Simulation summary

* rhombohedral Th<sub>2</sub>SbP (space group R-3m): PBEsol formation enthalpy -1.24 eV per atom
* L11 CuNi (space group R-3m): r2SCAN formation enthalpy 0.04 eV per atom
* orthorhombic PdSeS (space group P2<sub>1</sub>2<sub>1</sub>2<sub>1</sub>): r2SCAN+rVV10 formation enthalpy -0.32 eV per atom
* tetragonal Ta<sub>2</sub>La<sub>3</sub>N<sub>6</sub> (space group I4/mmm): r2SCAN formation enthalpy -1.65 eV per atom